{"compound": "Sr2PdAg", "space_group": "P4/mmm", "system": "Mg-on-Sr substitution (Mg(Sr)), 1 in 16", "method": "HSE06", "electronic density of states near the Fermi level (within about 0.4 eV) [states/eV per atom]": 0.390}
{"compound": "Nb5Ir7", "space_group": "Pmm2", "system": "Ta-on-Nb substitution (Ta(Nb)) (site 2 of 3), 10% Ta", "method": "PBEsol", "electronic density of states near the Fermi level (within about 0.4 eV) [states/eV per atom]": 0.796}